Computed values

[r²SCAN] LaPtGa6 [P4/mmm]: CIELAB lightness L* = 80, a* (CIELAB colour) = 0.00, yellowness (b*) = 1, CIELAB chroma C* = 1
[r²SCAN] CaAgZn10 [Pmmm]: CIELAB lightness L* = 86, a* (CIELAB colour) = 0.00, yellowness (b*) = 0.00, CIELAB chroma C* = 1
[r²SCAN] Sr3LaMg4 [P4/mmm]: CIELAB lightness L* = 79, a* (CIELAB colour) = -3, yellowness (b*) = 1, CIELAB chroma C* = 3
[r²SCAN] HfZrNi6 [P63/mmc]: CIELAB lightness L* = 83, a* (CIELAB colour) = -1, yellowness (b*) = -2, CIELAB chroma C* = 3
[r²SCAN] TiCoPtIn [F-43m]: CIELAB lightness L* = 77, a* (CIELAB colour) = 2, yellowness (b*) = 1, CIELAB chroma C* = 3
[r²SCAN] Ba6Ag5 [Immm]: CIELAB lightness L* = 60, a* (CIELAB colour) = -1, yellowness (b*) = -22, CIELAB chroma C* = 22
[r²SCAN] TaNiCuAl [F-43m]: CIELAB lightness L* = 74, a* (CIELAB colour) = -4, yellowness (b*) = 2, CIELAB chroma C* = 4
[r²SCAN] ScPd2Cu3 [C2/c]: CIELAB lightness L* = 77, a* (CIELAB colour) = -1, yellowness (b*) = 1, CIELAB chroma C* = 2
[r²SCAN] HfCu9In2 [R-3m]: CIELAB lightness L* = 85, a* (CIELAB colour) = 0.00, yellowness (b*) = 6, CIELAB chroma C* = 6
[r2SCAN+U] Ni2FeO4 [Fd-3m]: CIELAB lightness L* = 51, a* (CIELAB colour) = -9, yellowness (b*) = 3, CIELAB chroma C* = 9
[r²SCAN] Sc6MnSn2 [P-62m]: CIELAB lightness L* = 73, a* (CIELAB colour) = -3, yellowness (b*) = 2, CIELAB chroma C* = 4
[r²SCAN] ScIrZn [Cmcm]: CIELAB lightness L* = 76, a* (CIELAB colour) = 1, yellowness (b*) = 10, CIELAB chroma C* = 10
[r²SCAN] TaNb6W [P4/mmm]: CIELAB lightness L* = 78, a* (CIELAB colour) = 1, yellowness (b*) = -1, CIELAB chroma C* = 2
[r²SCAN] Cu2O2F [I4/mmm]: CIELAB lightness L* = 79, a* (CIELAB colour) = -4, yellowness (b*) = 20, CIELAB chroma C* = 21
[r²SCAN] Zr2VAl [P4/mmm]: CIELAB lightness L* = 79, a* (CIELAB colour) = 0.00, yellowness (b*) = -3, CIELAB chroma C* = 3
[r²SCAN] Ba3Ag9Zn2 [Immm]: CIELAB lightness L* = 83, a* (CIELAB colour) = 2, yellowness (b*) = 2, CIELAB chroma C* = 2